| compound | theory | remark | result |
|---|---|---|---|
| I-43m Pd16S7(110) on Pm-3m HoMg(110) | r2SCAN+rVV10 | - | work of separation 3.82 J/m²; shortest distance across 2.52 Å; contact potential 1.20 eV |
| ZrN (100) (Fm-3m) on top of CdP2 (010) (Pna21) | r2SCAN+rVV10 | this method failed a lab check: work of separation | work of separation 1.22 J/m² |
| Pm-3m AuZn(110) on Pm-3m PdCu3(110) | r2SCAN+rVV10 | - | work of separation 3.07 J/m²; shortest distance across 2.49 Å; contact potential 0.494 eV |
| Er2O2Se (0001) (P-3m1) on top of Nd2O3 (0001) (P-3m1) | r2SCAN+rVV10 | - | work of separation 2.63 J/m²; shortest distance across 2.23 Å; interface dipole 0.473 eV |
| Bi (0001) (R-3m) on top of WSi2 (110) (I4/mmm) | r2SCAN+rVV10 | - | work of separation 1.50 J/m²; shortest distance across 2.81 Å; contact potential -0.214 eV |
| Fm-3m Ir(100) on Pm-3m TaIr3(100), fit 3 | r2SCAN+rVV10 | - | work of separation 8.08 J/m²; shortest distance across 2.73 Å; contact potential 0.600 eV |
| HoMg (111) (Pm-3m) on top of Au (111) (Fm-3m) | r2SCAN+rVV10 | - | work of separation 3.91 J/m²; shortest distance across 2.67 Å; contact potential -2.46 eV |
| La2Si2O7 (011) (P21/c) on top of MoS2 (0001) (P63/mmc) | r2SCAN+rVV10 | - | work of separation 0.345 J/m²; shortest distance across 3.13 Å; interface dipole -0.580 eV |
| Cu2SnTe3 (010) (Imm2) on top of TaN (100) (Fm-3m) | r2SCAN+rVV10 | - | work of separation 0.949 J/m²; shortest distance across 2.79 Å; contact potential 1.50 eV |
| CrN (100) (Fm-3m) on top of SiSe2 (010) (Ibam) | r2SCAN+rVV10 | - | work of separation 0.486 J/m²; shortest distance across 2.72 Å; interface dipole 0.202 eV |
| I-42d ZnSnP2(100) on Cmc21 Cs2S3(010) | r2SCAN+rVV10 | - | work of separation 0.200 J/m²; shortest distance across 3.51 Å; interface dipole 1.47 eV |
| ThSe (100) (Fm-3m) on top of MgB4 (001) (Pnma) | r2SCAN+rVV10 | this method failed a lab check: work of separation | work of separation 2.19 J/m² |